DFT results

r2SCAN meta-GGA run on NaPr2OsO6 (space group P21/c, #14) finished: average Bader volume of Na = 7.1 Å³, average Bader volume of Pr = 17.1 Å³, average Bader volume of Os = 10.6 Å³, average Bader volume of O = 13.4 Å³
r²SCAN+U run on Ba2PuO2(PO4)2 (space group C2/m, #12) finished: average Bader volume of Ba = 24.9 Å³, average Bader volume of Pu = 14.4 Å³, average Bader volume of P = 2.9 Å³, average Bader volume of O = 16.3 Å³
r²SCAN+U run on Ni3TeO6 (space group R-3) finished: average Bader volume of Ni = 9.5 Å³, average Bader volume of Te = 8.4 Å³, average Bader volume of O = 12.0 Å³
r2SCAN meta-GGA run on Sc6AgAl3 (space group P21/m, #11) finished: average Bader volume of Sc = 13.8 Å³, average Bader volume of Ag = 31.6 Å³, average Bader volume of Al = 30.4 Å³